{"compound": "reaction Ru(C2H5)Cp(CO)2* → RuCp(CO)2* + C2H5* on Ru(0001) precovered with 10.1 O per nm²", "system": "in-plane cell area 1.59 nm²", "method": "harmonic transition-state theory on rev-vdW-DF2", "remark": "this method missed its lab check on clean surfaces' barriers; may be too fast, as any rise to the separated fragments isn't counted", "log10(k1/s⁻¹), forward step, T = 200 °C": 4.5, "log10(k1/s⁻¹), forward step, T = 300 °C": 6.2, "log10(k1/s⁻¹), forward step, T = 400 °C": 7.4}
{"compound": "reaction Ir(C2H4)2(Cp)* → Ir(C2H4)2* + (Cp)* on Ir(111) precovered with 5.0 O per nm²", "system": "in-plane cell area 1.61 nm²", "method": "harmonic transition-state theory on optB88-vdW//rev-vdW-DF2", "remark": "the same calculation in rev-vdW-DF2 missed its lab check on clean surfaces' barriers; the saddle is mainly another motion than the bond's breaking; may be too fast, as any rise to the separated fragments isn't counted", "log10(k1/s⁻¹), forward step, T = 200 °C": 1.1, "log10(k1/s⁻¹), forward step, T = 300 °C": 2.9, "log10(k1/s⁻¹), forward step, T = 400 °C": 4.3}
{"compound": "elementary step CHCCCC* → CHCCC* + C* on RuAl(110) with mixed Al/Ru termination", "method": "harmonic transition-state theory on RPBE//rev-vdW-DF2", "log10(k1/s⁻¹), forward step, T = 200 °C": 2.7, "log10(k1/s⁻¹), forward step, T = 300 °C": 4.6, "log10(k1/s⁻¹), forward step, T = 400 °C": 5.9, "log10(k_rev/s⁻¹) at 300 °C, per site at unit coverages": 0.5}
{"compound": "reaction Cu(Me-amd)* + H* → Cu* + HMe-amd* on Al-terminated θ-CuAl2(001) precovered with 16.4 H per nm²", "system": "1.46 nm² cell, HMe-amd: N,N'-dimethylacetamidine, Me-amd: N,N'-dimethylacetamidinate", "method": "harmonic transition-state theory on RPBE//rev-vdW-DF2", "remark": "the surface itself rearranges; the layer rearranges into a higher form than its reference, and a lower one may exist; an adsorbed state may be short-lived; it may split as it lands; the barrier may be too high, as the path starts above the reactants' lowest state; the search may have missed a lower arrangement of the layer; may include a further rebuilding of the surface; a lower path, on which other bonds change too, may exist; the barrier may be too low, as DFT didn't follow the whole path; DFT didn't follow the whole path; may be too fast, as any rise to the separated fragments isn't counted", "log₁₀(k1/s⁻¹), forward step, per site with θ = 1 for each adsorbed reactant, T = 200 °C": -12.5, "log₁₀(k1/s⁻¹), forward step, per site with θ = 1 for each adsorbed reactant, T = 300 °C": -8.0, "log₁₀(k1/s⁻¹), forward step, per site with θ = 1 for each adsorbed reactant, T = 400 °C": -4.8}
{"compound": "surface reaction SiHCl3* → SiCl3* + H* over NiSi(111) (Ni/Si termination) at an acac coverage of 1.9 per nm²", "system": "1.54 nm² cell, acac: acetylacetonate", "method": "harmonic transition-state theory on rev-vdW-DF2", "remark": "this method missed its lab check on clean surfaces' barriers; may be too fast, as any rise to the separated fragments isn't counted", "log10(k1/s⁻¹), forward step, T = 200 °C": 7.5, "log10(k1/s⁻¹), forward step, T = 300 °C": 8.2, "log10(k1/s⁻¹), forward step, T = 400 °C": 8.8, "log10 of the reactive sticking coefficient at 300 °C, neglecting site blocking by the layer": -3.9}
{"compound": "NbI4–I bond-breaking step NbI5* → NbI4* + I* on Si-terminated NbSi2(10-12) with 3.3 N(CH3)2 nm⁻² preadsorbed", "system": "in-plane cell area 1.53 nm²", "method": "harmonic transition-state theory on rev-vdW-DF2", "remark": "this method missed its lab check on clean surfaces' barriers; the barrier may be too high, as the path starts above the reactants' lowest state; the saddle has no imaginary mode on a rigid slab; the surface itself rearranges; the layer rearranges into a higher form than its reference, and a lower one may exist; the search may have missed a lower arrangement of the layer; may be too fast, as any rise to the separated fragments isn't counted", "log10(k1/s⁻¹), forward step, T = 200 °C": 2.0, "log10(k1/s⁻¹), forward step, T = 300 °C": 3.9, "log10(k1/s⁻¹), forward step, T = 400 °C": 5.1, "log10 of the reactive sticking coefficient at 300 °C, neglecting site blocking by the layer": 0.0}
{"compound": "reaction Ni(cyclo[CCHCHCHCH])(Cp)* → Ni(Cp)* + cyclo[CCHCHCHCH]* on Al-terminated Ni2Al3(10-11)", "method": "harmonic transition-state theory on optB88-vdW//rev-vdW-DF2", "remark": "the same calculation in rev-vdW-DF2 missed its lab check on barriers; the barrier may be too low, as DFT didn't follow the whole path", "log10(k1/s⁻¹), forward step, T = 200 °C": 11.1, "log10(k1/s⁻¹), forward step, T = 300 °C": 11.6, "log10(k1/s⁻¹), forward step, T = 400 °C": 11.9, "log10(k_rev/s⁻¹) at 300 °C, per site at unit coverages": 4.9}
{"compound": "C2H2* + O* → CHC* + OH* on Rh(100)", "method": "harmonic transition-state theory on rev-vdW-DF2", "remark": "this method missed its lab check on barriers", "log₁₀(k1/s⁻¹), forward step, per site with θ = 1 for each adsorbed reactant, T = 200 °C": 0.4, "log₁₀(k1/s⁻¹), forward step, per site with θ = 1 for each adsorbed reactant, T = 300 °C": 2.6, "log₁₀(k1/s⁻¹), forward step, per site with θ = 1 for each adsorbed reactant, T = 400 °C": 4.1, "log10(k_rev/s⁻¹) at 300 °C, per site at unit coverages": 3.0}
{"compound": "reaction tmm* → CH2C(CH)CH2* + H* on Hf/N-terminated HfN(100)", "system": "tmm: trimethylenemethane", "method": "harmonic transition-state theory on r2SCAN+rVV10//rev-vdW-DF2", "remark": "the same calculation in rev-vdW-DF2 missed its lab check on barriers", "log10(k1/s⁻¹), forward step, T = 200 °C": -2.2, "log10(k1/s⁻¹), forward step, T = 300 °C": 0.5, "log10(k1/s⁻¹), forward step, T = 400 °C": 2.3, "log10(k_rev/s⁻¹) at 300 °C, per site at unit coverages": 4.3}
{"compound": "reaction SiH3N(CH3)2* → N(CH3)2* + SiH3* on Co/Si-terminated CoSi(100) precovered with 3.2 Me-amd per nm²", "system": "1.56 nm² cell, Me-amd: N,N'-dimethylacetamidinate", "method": "harmonic transition-state theory on RPBE//rev-vdW-DF2", "remark": "it may split as it lands; the layer has a lower arrangement that the search missed; only an estimate, as no saddle converged; may be too fast, as any rise to the separated fragments isn't counted; the reactant is unbound in this method, so this means little", "log10(k1/s⁻¹), forward step, T = 200 °C": -0.1, "log10(k1/s⁻¹), forward step, T = 300 °C": 2.3, "log10(k1/s⁻¹), forward step, T = 400 °C": 4.0}
{"compound": "the reaction ZrBr* + H* → Zr* + HBr* on Si-terminated ZrSi2(021) (axes c < a < b)", "method": "harmonic transition-state theory on rev-vdW-DF2", "remark": "this method missed its lab check on barriers; the path's real top is probably higher; probably too high; only an estimate, as no saddle converged", "log₁₀(k1/s⁻¹), forward step, per site with θ = 1 for each adsorbed reactant, T = 200 °C": -14.3, "log₁₀(k1/s⁻¹), forward step, per site with θ = 1 for each adsorbed reactant, T = 300 °C": -9.3, "log₁₀(k1/s⁻¹), forward step, per site with θ = 1 for each adsorbed reactant, T = 400 °C": -5.8}
{"compound": "surface reaction H2O(ads) + Cl(ads) → HCl(ads) + OH(ads) on Mo(110) bearing 8.9 preadsorbed Cl per nm²", "system": "in-plane cell area 1.12 nm²", "method": "harmonic transition-state theory on RPBE//rev-vdW-DF2", "remark": "the layer rearranges into a higher form than its reference, and a lower one may exist", "log₁₀(k1/s⁻¹), forward step, per site with θ = 1 for each adsorbed reactant, T = 200 °C": 1.3, "log₁₀(k1/s⁻¹), forward step, per site with θ = 1 for each adsorbed reactant, T = 300 °C": 2.7, "log₁₀(k1/s⁻¹), forward step, per site with θ = 1 for each adsorbed reactant, T = 400 °C": 3.6, "log10(k_rev/s⁻¹) at 300 °C, per site at unit coverages": 1.1}
{"compound": "the reaction Ni(tmeda)(CH3)Cl* → Ni(tmeda)Cl* + CH3* on Ni(111)", "system": "tmeda: tetramethylethylenediamine", "method": "harmonic transition-state theory on RPBE//rev-vdW-DF2", "remark": "the barrier may be far too high, as the path may not begin at the reactant's lowest pose; the saddle is mainly another motion than the bond's breaking; further bonds break past the saddle", "log10(k1/s⁻¹), forward step, T = 200 °C": 5.1, "log10(k1/s⁻¹), forward step, T = 300 °C": 6.4, "log10(k1/s⁻¹), forward step, T = 400 °C": 7.3, "log10(k_rev/s⁻¹) at 300 °C, per site at unit coverages": -2.5}
{"compound": "the reaction Mo(HBr)(NH)Br* → Mo(NH)Br* + HBr* on Mo/N-terminated β-Mo2N(001)", "method": "harmonic transition-state theory on RPBE//rev-vdW-DF2", "remark": "the program warned about an electronic state", "log10(k1/s⁻¹), forward step, T = 200 °C": 4.3, "log10(k1/s⁻¹), forward step, T = 300 °C": 5.7, "log10(k1/s⁻¹), forward step, T = 400 °C": 6.7}
{"compound": "reaction SiH2Cl2* → SiHCl2* + H* on Ni-terminated δ-Ni2Si(100) (axes b < a < c) precovered with 5.7 Cl per nm²", "system": "in-plane cell area 1.05 nm²", "method": "harmonic transition-state theory on optB88-vdW//rev-vdW-DF2", "remark": "the same calculation in rev-vdW-DF2 missed its lab check on clean surfaces' barriers; the layer rearranges into a higher form than its reference, and a lower one may exist", "log10(k1/s⁻¹), forward step, T = 200 °C": 9.9, "log10(k1/s⁻¹), forward step, T = 300 °C": 10.4, "log10(k1/s⁻¹), forward step, T = 400 °C": 10.9, "log10(k_rev/s⁻¹) at 300 °C, per site at unit coverages": 8.7}
{"compound": "Al(N(CH3)2)3Br* → Al(N(CH3)2)3* + Br* step on Al-terminated ZrAl3(110) in the D0₂₃ (tI16) structure", "method": "harmonic transition-state theory on r2SCAN+rVV10//rev-vdW-DF2", "remark": "the same calculation in rev-vdW-DF2 missed its lab check on barriers", "log10(k1/s⁻¹), forward step, T = 200 °C": 6.8, "log10(k1/s⁻¹), forward step, T = 300 °C": 8.0, "log10(k1/s⁻¹), forward step, T = 400 °C": 8.9, "log10(k_rev/s⁻¹) at 300 °C, per site at unit coverages": 1.8}
{"compound": "PCH3* → CH3* + P* on η2-CuAl(001) (Al/Cu-terminated, axis convention b < c < a)", "method": "harmonic transition-state theory on RPBE//rev-vdW-DF2", "log10(k1/s⁻¹), forward step, T = 200 °C": 0.3, "log10(k1/s⁻¹), forward step, T = 300 °C": 2.5, "log10(k1/s⁻¹), forward step, T = 400 °C": 4.1, "log10(k_rev/s⁻¹) at 300 °C, per site at unit coverages": -2.8}
{"compound": "the reaction CH4* → CH3* + H* on Si-terminated C54-TiSi2(111) precovered with 10.3 CH3 per nm²", "system": "1.36 nm² cell", "method": "harmonic transition-state theory on optB88-vdW//rev-vdW-DF2", "remark": "the same calculation in rev-vdW-DF2 missed its lab check on clean surfaces' barriers; the surface itself rearranges; the layer rearranges into a lower form than its reference; the layer has a lower arrangement that the search missed; the barrier may be too high, as the path starts above the reactants' lowest state; counts from the reactant's rearranged layer; the top may be too high, as its layer is in a higher form than the reactant's; may include a further rebuilding of the surface", "log10(k1/s⁻¹), forward step, T = 200 °C": -22.3, "log10(k1/s⁻¹), forward step, T = 300 °C": -16.8, "log10(k1/s⁻¹), forward step, T = 400 °C": -12.9}
{"compound": "splitting of CoH(PF3)4* into CoH(PF3)3* and PF3* on the silicon-terminated (111) face of CoSi2 already carrying 5.4 adsorbed chlorine atoms per square nanometer", "system": "in-plane cell area 1.49 nm²", "method": "harmonic transition-state theory on r2SCAN+rVV10//rev-vdW-DF2", "remark": "the same calculation in rev-vdW-DF2 missed its lab check on clean surfaces' barriers; the barrier may be too high, as the path starts above the reactants' lowest state; only an estimate, as no saddle converged; may be too fast, as any rise to the separated fragments isn't counted", "log10(k1/s⁻¹), forward step, T = 200 °C": -11.2, "log10(k1/s⁻¹), forward step, T = 300 °C": -7.0, "log10(k1/s⁻¹), forward step, T = 400 °C": -4.0, "log10 of the reactive sticking coefficient at 300 °C, neglecting site blocking by the layer": -17.6}
{"compound": "reaction H2* → 2 H* on Si-terminated TaSi2(10-12) precovered with 9.2 Cl per nm²", "system": "in-plane cell area 1.53 nm²", "method": "harmonic transition-state theory on RPBE//rev-vdW-DF2", "remark": "the surface itself rearranges; the layer rearranges into a lower form than its reference; the layer has a lower arrangement that the search missed; counts from the reactant's rearranged layer; the top may be too high, as its layer is in a higher form than the reactant's; may include a further rebuilding of the surface; the layer is metastable; getting through the layer probably has a higher barrier", "log10(k1/s⁻¹), forward step, T = 200 °C": 2.5, "log10(k1/s⁻¹), forward step, T = 300 °C": 3.6, "log10(k1/s⁻¹), forward step, T = 400 °C": 4.5}
{"compound": "the reaction Ta(HN(CH3)2)(N(CH3)2)4(NH)* → Ta(N(CH3)2)4(NH)* + HN(CH3)2* on N-terminated ε-TaN(10-11)", "method": "harmonic transition-state theory on optB88-vdW//rev-vdW-DF2", "remark": "the same calculation in rev-vdW-DF2 missed its lab check on barriers", "log10(k1/s⁻¹), forward step, T = 200 °C": 12.4, "log10(k1/s⁻¹), forward step, T = 300 °C": 12.6, "log10(k1/s⁻¹), forward step, T = 400 °C": 12.8, "log10(k_rev/s⁻¹) at 300 °C, per site at unit coverages": -15.1}
{"compound": "splitting of adsorbed cyclo[CH(SiI2)CHCHCHCH] into adsorbed Cp and adsorbed SiI2 on the Si/Ti-terminated (0001) facet of Ti5Si3", "method": "harmonic transition-state theory on rev-vdW-DF2", "remark": "this method missed its lab check on barriers; the surface itself rearranges; the program warned about an electronic state", "log10(k1/s⁻¹), forward step, T = 200 °C": 4.7, "log10(k1/s⁻¹), forward step, T = 300 °C": 6.1, "log10(k1/s⁻¹), forward step, T = 400 °C": 7.2}
{"compound": "reaction HfCpCl3* + H* → HfCpCl2* + HCl* on Si-terminated HfSi(210) (axes b < c < a)", "method": "harmonic transition-state theory on r2SCAN+rVV10//rev-vdW-DF2", "remark": "the same calculation in rev-vdW-DF2 missed its lab check on barriers; a reactant or product has no intact minimum", "log₁₀(k1/s⁻¹), forward step, per site with θ = 1 for each adsorbed reactant, T = 200 °C": -7.8, "log₁₀(k1/s⁻¹), forward step, per site with θ = 1 for each adsorbed reactant, T = 300 °C": -4.0, "log₁₀(k1/s⁻¹), forward step, per site with θ = 1 for each adsorbed reactant, T = 400 °C": -1.3}
{"compound": "reaction MoHCp2* → MoH(Cp)* + (Cp)* on Si-terminated Mo5Si3(110)", "method": "harmonic transition-state theory on rev-vdW-DF2", "remark": "this method missed its lab check on barriers; the barrier may be far too high, as the path may not begin at the reactant's lowest pose", "log10(k1/s⁻¹), forward step, T = 200 °C": 7.7, "log10(k1/s⁻¹), forward step, T = 300 °C": 8.6, "log10(k1/s⁻¹), forward step, T = 400 °C": 9.3, "log10(k_rev/s⁻¹) at 300 °C, per site at unit coverages": -0.2}
{"compound": "surface reaction Ni(CO)4(ad) → Ni(CO)3(ad) + CO(ad) on Si-terminated NiSi2(111) after deposition of 15.6 Si atoms/nm²", "system": "in-plane cell area 1.15 nm²", "method": "harmonic transition-state theory on RPBE//rev-vdW-DF2", "remark": "the reactant is unbound in this method, so this means little", "log10(k1/s⁻¹), forward step, T = 200 °C": 0.3, "log10(k1/s⁻¹), forward step, T = 300 °C": 2.3, "log10(k1/s⁻¹), forward step, T = 400 °C": 3.7}
{"compound": "the reaction Sc(cyclo[C(CH2)CHCHCHCH])* → Sc* + cyclo[C(CH2)CHCHCHCH]* on Sc/Si-terminated ScSi(010) (axes c < a < b)", "method": "harmonic transition-state theory on rev-vdW-DF2", "remark": "this method missed its lab check on barriers", "log10(k1/s⁻¹), forward step, T = 200 °C": -3.5, "log10(k1/s⁻¹), forward step, T = 300 °C": -0.7, "log10(k1/s⁻¹), forward step, T = 400 °C": 1.3, "log10(k_rev/s⁻¹) at 300 °C, per site at unit coverages": 8.1}
{"compound": "reaction Al(EtCp)Cl* → AlCl* + (EtCp)* on Al-terminated NiAl(100)", "method": "harmonic transition-state theory on RPBE//rev-vdW-DF2", "remark": "an adsorbate's ring lies on the surface, and has nearly left its metal; the barrier may be far too high, as the path may not begin at the reactant's lowest pose; no saddle, as the path falls straight to the products", "log10(k1/s⁻¹), forward step, T = 200 °C": 13.0, "log10(k1/s⁻¹), forward step, T = 300 °C": 13.1, "log10(k1/s⁻¹), forward step, T = 400 °C": 13.1}
{"compound": "the reaction SiCl4* → SiCl3* + Cl* on Si-terminated IrSi(011) (axes b < a < c) precovered with 2.5 CH2CHCH2 per nm²", "system": "1.57 nm² cell", "method": "harmonic transition-state theory on rev-vdW-DF2", "remark": "this method missed its lab check on clean surfaces' barriers; the barrier may be too high, as the path starts above the reactants' lowest state; may be too fast, as any rise to the separated fragments isn't counted", "log10(k1/s⁻¹), forward step, T = 200 °C": -1.3, "log10(k1/s⁻¹), forward step, T = 300 °C": 1.1, "log10(k1/s⁻¹), forward step, T = 400 °C": 2.8, "log10 of the reactive sticking coefficient at 300 °C, neglecting site blocking by the layer": -11.7}
{"compound": "surface reaction SiH(CH3)3_ads → Si(CH3)3_ads + H_ads on single-crystal Pt(111)", "method": "harmonic transition-state theory on optB88-vdW//rev-vdW-DF2", "remark": "the same calculation in rev-vdW-DF2 missed its lab check on barriers; the path may rise further; it probably has a faster way to split; only an estimate, as no saddle converged", "log10(k1/s⁻¹), forward step, T = 200 °C": 5.6, "log10(k1/s⁻¹), forward step, T = 300 °C": 6.6, "log10(k1/s⁻¹), forward step, T = 400 °C": 7.3, "log10(k_rev/s⁻¹) at 300 °C, per site at unit coverages": -5.1, "log10 of the reaction probability per incident gas molecule at 300 °C": -3.2}
{"compound": "SiI-elimination step cyclo[CH(SiI)CHCHCHCH]* → (Cp)* + SiI* on a Mo/Si-terminated tetragonal MoSi2(110) slab", "method": "harmonic transition-state theory on optB88-vdW//rev-vdW-DF2", "remark": "the same calculation in rev-vdW-DF2 missed its lab check on barriers; the saddle has no imaginary mode on a rigid slab; the barrier may be too low, as DFT didn't follow the whole path; a much lower path may exist", "log10(k1/s⁻¹), forward step, T = 200 °C": 2.1, "log10(k1/s⁻¹), forward step, T = 300 °C": 4.2, "log10(k1/s⁻¹), forward step, T = 400 °C": 5.8, "log10(k_rev/s⁻¹) at 300 °C, per site at unit coverages": 6.3}
{"compound": "reaction TiCpCl3* + H* → TiCpCl2* + HCl* on Al-terminated γ-TiAl(110) precovered with 6.6 H per nm²", "system": "in-plane cell area 1.37 nm²", "method": "harmonic transition-state theory on optB88-vdW//rev-vdW-DF2", "remark": "the same calculation in rev-vdW-DF2 missed its lab check on clean surfaces' barriers; the layer rearranges into a lower form than its reference; the layer has a lower arrangement that the search missed; the path's real top is probably higher; only an estimate, as no saddle converged; may be too fast, as any rise to the separated fragments isn't counted", "log₁₀(k1/s⁻¹), forward step, per site with θ = 1 for each adsorbed reactant, T = 200 °C": -2.1, "log₁₀(k1/s⁻¹), forward step, per site with θ = 1 for each adsorbed reactant, T = 300 °C": 0.9, "log₁₀(k1/s⁻¹), forward step, per site with θ = 1 for each adsorbed reactant, T = 400 °C": 3.0}